Computed values

formula & functional & remark & E$_b$ of the adatom relative to the free atom (negative = bound) [eV] \\
\hline
a single Ta adatom on Ru(0001) under 3% of biaxial compression & GGA-PBEsol & the same calculation in r2SCAN+rVV10 missed its lab check on metal adatoms & -8.349 \\
a single Ru adatom on Pt(111) with a quarter monolayer of C & GGA-PBEsol & the same calculation in r2SCAN+rVV10 missed its lab check on metal adatoms; the added element's arrangement is assumed & -6.458 \\